Computed values

According to DFT (PBEsol), AgAu3Hg4SeS3 (space group P1) has a hole effective mass (harmonic mean over directions) of 0.227 mₑ and an alloy formation enthalpy from the P-1 parent compounds AgAu3Hg4S4 and AgAu3Hg4Se4 of 1.325 meV atom⁻¹.

According to hybrid DFT (HSE06), the point defect V_Fe⁰ (next to 4 Co and 10 Fe) in PtCo2Fe9 (space group #123) (24-atom cell, μi = μi(pure element)) (remark: doubtful: it includes the strain energy of another functional's geometry) has an E_f of 2.36 eV.

According to vdW-DF-cx, the point defect Ge_Sb in Zn3SbI3 (space group #6) (1-in-4 replacement) (remark: doubtful: it includes the strain energy of another functional's geometry) has a ΔE_sub of 0.67 eV.

According to AM05, Na3Sr2CaSb2Bi (space group #38) has a hole effective mass (harmonic mean over directions) of 0.223 mₑ.

According to AK13, the point defect Cr_Si in orthorhombic Ba2SiO4 (space group #62) (1-in-4 replacement) has a total spin magnetic moment of the cell of 1.996 μB and a largest local spin magnetic moment μ_spin of 1.823 μB.

At the hybrid DFT (HSE06) level, the point defect Al_Co⁰ (site 2 of 3) in AlCoNb (space group #38) (36-atom cell, μi = μi(pure element)) (remark: doubtful: it includes the strain energy of another functional's geometry) shows an E_f of -0.69 eV.

At the DFT (r2SCAN) level, the point defect Au_Al in AlNb2C MAX phase (space group #194) (1-in-8 replacement) shows a unit-cell edge length a of 3.112 Å, a c-axis length of 13.99 Å, an average distance from the impurity site to the 12 nearest atoms of 3.010 Å and an atomic volume change ΔΩ/Ω0 of 0.753 %.

At the DFT (LDA) level, the (110) surface plane of NiCoAs (space group #216) (3.8 Å slab) (remark: doubtful: it includes the strain energy of another functional's geometry) shows a surface energy γ of 1.71 J m-2.

According to WC, the point defect Ru_Bi in mullite-type Al4Bi2O9 (1-in-4 replacement) has a total spin magnetic moment of the cell of 1 μB and a largest local spin magnetic moment μ_spin of 0.727 μB.

According to OFR2, Sc6O3N2 (space group #12) has an atomic volume of 12.2 Å³ per atom.

According to AM05, the point defect Au_Pt in PtK3H5 (space group #127) (1-in-4 replacement) (remark: doubtful: it includes the strain energy of another functional's geometry) has a ΔE_sub of 2.31 eV.

At the HISS level, the (010) surface of AuGaTe3 (space group P-1) (6.4 Å film) (remark: doubtful: it includes the strain energy of another functional's geometry) shows a surface energy γ of 0.10 J m-2.

At the DFT (PBEsol) level, the point defect V_Zr⁰ (14-fold site) in Pd5Zr3 (space group #123) (32-atom simulation cell) shows a density of states within about 0.4 eV of the Fermi energy of 0.603 states/eV per atom.

At the DFT (r2SCAN) level, the (001) surface plane of δ-Cr (12.9 Å slab) shows a density of states within about 0.2 eV of the Fermi energy of 0.983 states/eV per atom.

At the hybrid DFT (HSE06) level, the point defect V_Al⁰ in AlPtHf (space group #190) (36-atom cell, μi = μi(pure element)) (remark: doubtful: it includes the strain energy of another functional's geometry) shows an E_f of 3.11 eV.

At the r2SCAN+rVV10 level, the point defect Sn_i⁰ in SnMnSr (space group #129) (24-atom simulation cell) shows a total spin magnetic moment of the cell of 0.065 μB and a largest local spin magnetic moment μ_spin of 4.279 μB.

At the DFT (r2SCAN) level, a substitutional vanadium impurity at the niobium site (site 2 of 3) in ordered Ta0.25Nb0.75N (space group #25) (with 8.33% vanadium) shows a unit-cell edge length a of 2.958 Å, a b-axis length of 5.570 Å, a c-axis length of 5.117 Å, an average distance from the impurity site to the 6 nearest atoms of 2.180 Å and an atomic volume change ΔΩ/Ω0 of -1.109 %.

According to r2SCAN+SOC, the point defect Ta_Ti in Al8Mo2Ti (space group #8) (1-in-5 replacement) (remark: doubtful: it includes the strain energy of another functional's geometry) has a ΔE_sub of 0.23 eV.

According to DFT (r2SCAN), AlTi2 (space group #189) has a unit-cell edge length a of 5.044 Å, a c-axis length of 4.542 Å, a D_calc of 4.073 g cm⁻³, a mean nearest-neighbour distance of 2.781 Å and a minimum interatomic distance of 2.746 Å.

According to DFT (PBEsol), the point defect In_Ti in cubic Laves phase Co2Ti (1-in-8 replacement) has a density of states within about 0.4 eV of the Fermi energy of 1.406 states/eV per atom.

According to hybrid DFT (HSE06), Hf5N4 (space group #166) has a density of states within about 0.4 eV of the Fermi energy of 0.352 states/eV per atom.

According to v2-sregTM, SrAu2Al2 (space group I4/mmm) has a density of states within about 0.2 eV of the Fermi energy of 0.494 states/eV per atom.

According to DFT (LDA), the point defect Al_Hg (site 3 of 4) in ordered Mg0.2Hg0.8Te (space group #8) (1-in-12 replacement) has a calculated energy gap between occupied and unoccupied states of 0.000 eV.

According to DFT (r2SCAN), the (110) surface plane of Cu5Mo (space group #123) (7.2 Å slab) has a work function Φ of 4.41 eV.

At the DFT (r2SCAN) level, the (001) surface plane of beta-PbO2 (5.1 Å slab) shows an electron affinity of 6.09 eV.

At the hybrid DFT (HSE06) level, the (100) surface plane of Cu2CsCl2I (space group #11) (14.1 Å slab) shows a mean nearest-neighbour distance of 2.587 Å, a film thickness t from the outermost nuclear positions of 12.88 Å and a minimum interatomic distance of 2.316 Å.

According to rev-vdW-DF2, ZnPbSe2 (space group #186) has a formation energy per atom of -0.51 eV per atom.

According to DFT (r2SCAN), the point defect In_Pt in Pt2Nb (space group #71) (1-in-18 replacement) has a unit-cell edge length a of 2.821 Å, a b-axis length of 3.994 Å, a c-axis length of 8.526 Å, an average distance from the impurity site to the 12 nearest atoms of 2.869 Å and an atomic volume change ΔΩ/Ω0 of 1.240 %.

At the DFT (PBEsol) level, the point defect Ca_Ba (11-fold site) in InSrBa2 (space group #1) (1-in-16 replacement) shows a unit-cell edge length a of 7.308 Å, a b-axis length of 10.57 Å, a c-axis length of 10.59 Å, an average distance from the impurity site to the 11 nearest atoms of 3.903 Å and an atomic volume change ΔΩ/Ω0 of -1.208 %.

According to DFT (LDA), the (100) surface plane of TiWO4 (space group #18) (7.0 Å slab) (remark: doubtful: it includes the strain energy of another functional's geometry) has a surface energy γ of 1.69 J m-2.

At the rVV10 level, a 2D form of ordered Ga2S1.5Te1.5 (space group #8) (number of layers: 2) shows a cleavage energy of 0.28 J m-2.

According to DFT (r2SCAN), the (010) surface plane of AlIn2As2Sb (space group #8) (8.6 Å slab) has an ionisation energy of 5.13 eV.